We ran PBEsol on r2SCAN+rVV10 geometries on a freestanding Hf0.5Zr0.5O2 membrane with (-111) faces and 6 cation layers, derived from the monoclinic P21/c polymorph (planes alternating Hf and Zr, unpassivated, 2 Lu substituting Hf plus 1 O vacancy per 44 Å² surface cell, dopants mid-film) (remark: not checked against measurements) and found that its solution energy (taking up bixbyite Lu2O3 and giving off monoclinic HfO2) is 0.664 eV per Lu and its magnitude of the change on doping in the vacuum-level step is 0.00 eV.

When substitutional Al on the Si site next to substitutional S on the O site in alpha-quartz SiO2 (charge 0, spin 1/2, about C1 symmetry, nucleus: O with 2 Si at 1.61 to 1.62 Å, 3.36 Å from the atom with the most spin) is calculated with PBEsol on HSE06 geometries, the isotropic ¹⁷O hyperfine coupling a is -4.52 MHz, the axial ¹⁷O hyperfine coupling b (A∥ = a + 2b) is -1.75 MHz, the quadrupole coupling eQVzz/h of ¹⁷O is -5.05 MHz and the net spin on the atom (in its Voronoi cell) is 0.014 electrons.

When the removal of one surface atom as SiBr4(g) on initially clean Si(111)-(2×2) adatom–rest-atom surface after adsorption of 11.7 Br atoms per nm² (simulation cell with a 1.53 nm² cross-section parallel to the surface) is calculated with HSE06//r2SCAN+rVV10 (remark: not checked against measurements; a rebuilt layer, which a real surface needn't reach; an upper bound; this coverage is unstable against its neighbours, or a lower structure was missed), the removal energy (at the easiest site found, with any ligands taken from the surface) is -0.13 eV.

When SiH3N(CH3)2 adsorbed on Si-terminated tetragonal MoSi2(112) precovered with 3.6 (Cp) per nm² (1.65 nm² of surface per periodic cell) is calculated with r2SCAN+rVV10//rev-vdW-DF2 (remark: the same calculation in rev-vdW-DF2 missed its lab check on clean surfaces; the search may have missed a lower arrangement of the layer; the clean surface's cell may differ in width; it binds differently on the clean surface), the change in adsorption energy from the clean surface (positive if weaker) is 0.94 eV.

We ran HSE06 ΔSCF on r2SCAN geometries on an O atom (neighbours In at 2.15 Å (which has 5 O), In at 2.15 Å (6 O), In at 2.15 Å (5 O)) in a-InGaO (In:Ga = 1:1) (pristine, quenched model 6) (remark: not checked against measurements; a learned potential made the glass) and found that its core-level O 1s binding-energy shift (relative to its element's mean in the defect-free film) is -0.36 eV.

We ran PBE0-D3(BJ)/SMD//B3LYP-D4 with 12 explicit outer waters on the aqueous complexation of [Ti(C5H7O2)(OH)(H2O)3]²⁺ by C5H8O2 yielding [Ti(C5H7O2)2(H2O)2]²⁺ + 2 H2O (ligand, in any protonation state: acetylacetonate) (remark: not checked against measurements, and ωB97M-V/SMD's mean absolute error on binding constants is 2.5 log units) and found that its log10 of the equilibrium constant at 25 °C is 3.1.

We ran r2SCAN ΔSCF on a Zn atom (with a share of the trapped electrons; neighbours O at 1.87 and 2.00 Å; nearest metal Zn at 2.35 Å; 1.99 Å from the defect) at an O vacancy holding one H (charge -1; as H on metal; the missing O was bonded to 1 In and 3 Zn; nearest metals Zn at 1.9 Å, Zn at 2.0 Å, Zn at 2.1 Å, In at 2.6 Å and Zn at 3.1 Å) in amorphous In-Zn oxide (In:Zn = 1:5) (remark: not checked against measurements; a learned potential made the glass; metals trap two of the electrons, and in HSE06 such forms are almost never as stable as charge +1; without the cell's charged background, about 0.2 eV higher per unit of positive charge) and found that its core-level Zn 2p binding-energy shift (relative to its element's mean in the defect-free film) is 0.51 eV.

When an In atom (neighbours O at 2.18, 2.19, 2.20, 2.20 and 2.23 Å; H at 1.92 Å; nearest metal In at 3.03 Å; 1.92 Å from the defect) at an O vacancy holding one H (charge -1; as H on metal; the missing O was bonded to 3 In; nearest metals In at 1.7 Å, In at 1.9 Å, In at 2.2 Å, In at 3.3 Å and In at 3.7 Å) in a-InZnO (In:Zn = 2:1) is calculated with r2SCAN ΔSCF (remark: not checked against measurements; a learned potential made the glass; it may ionize in a larger cell; metals trap two of the electrons, and in HSE06 such forms are almost never as stable as charge +1; without the cell's charged background, about 0.2 eV higher per unit of positive charge), the core-level In 3d binding-energy shift (relative to its element's mean in the defect-free film) is 0.34 eV.

We ran r2SCAN ΔSCF on r2SCAN+rVV10 geometries on a C atom (bonded to H and 2 C) of intact adsorbed 2,2,6,6-tetramethyl-3,5-heptanedione (enol) on Ru(0001)-p(2×2)-O (θ = 1/4, hcp sites) (adsorbate coverage of 0.57 per nm²) (remark: not checked against measurements) and found that its core-level C 1s binding-energy shift (relative to C bonded to H and 2 C in gaseous Hthd, after adding the adsorbate-free surface's work function) is -0.35 eV, its initial-state part of the C 1s shift (relative to C bonded to H and 2 C in gaseous Hthd, after adding the adsorbate-free surface's work function) is 1.55 eV and its final-state (screening) part of the C 1s shift (relative to C bonded to H and 2 C in gaseous Hthd, after adding the adsorbate-free surface's work function) is -1.90 eV.

When a Hf atom (bonded to 6 O at 1.96 to 2.23 Å; 4.9 Å from the defect's centre; 2.9 Å into the amorphous HfO2 from the interface) at interstitial H (charge +1; 1.7 Å into the amorphous HfO2 from the interface) in a stack of monolayer WSe2 capped with amorphous HfO2 is calculated with PBEsol ΔSCF on HSE06+D3(BJ) geometries (remark: atoms' shifts narrowly missed their lab check; one small model of the interface; includes a wider rearrangement of the stack; the frozen core made Hf's shifts 21% too large in test molecules), the core-level Hf 4f binding-energy shift (relative to the same atom without the defect) is 0.08 eV, the initial-state part of the Hf 4f shift (relative to the same atom without the defect) is 0.09 eV and the final-state (screening) part of the Hf 4f shift (relative to the same atom without the defect) is -0.01 eV.

We ran r2SCAN on phosphorus on Mo sites in the tetragonal MoSi2(110) / N-terminated WC-type TaN(0001) coincidence interface (areal solute density 1/0.71 nm⁻², commensurate 4:9 surface cells, θ = 0.1°, ε(TaN) = 2.8%, 2.5%) (remark: this method missed its lab check; an idealized interface, with no sites tried inside the TaN; the host has moments that may be an artifact; the fracture surfaces are metastable) and found that its Rice-Wang change in the work of separation per solute atom (negative if embrittling) (solute on the MoSi2 fracture surface) is -2.42 eV and its change in the work of separation per area (solute on the MoSi2 fracture surface) is -0.55 J/m².

When a Zn atom (bonded to 4 O; 3.99 Å from the defect) at two interstitial H from a split H2 (charge 0; as one H on metal and a hydroxyl; the metals nearest to either H are Zn at 1.6 Å, Ga at 2.4 Å, Zn at 2.5 Å, Ga at 2.6 Å and Zn at 2.7 Å) in amorphous InGaZnO4 of low density (5.53 g/cm³) is calculated with LAK on r2SCAN geometries (remark: such values missed their lab check; a learned potential made the glass), the quadrupole coupling C_Q of ⁶⁷Zn is -21.3 MHz.